Ge, Bi_Ge–C_Ge center, at the measured lattice, charge +1, atom: Bi with 1 C at 2.39 Å and 3 Ge at 2.73 Å, part of the defect; HSE06 ΔSCF on r²SCAN geometries (remark: such values missed their lab check, which had only other elements; one k-point can split like atoms by about 0.3 eV; the frozen core may make Bi's shifts too large); Bi 4f core-level shift with respect to Bi_Ge in the +1 charge state: 0.24 eV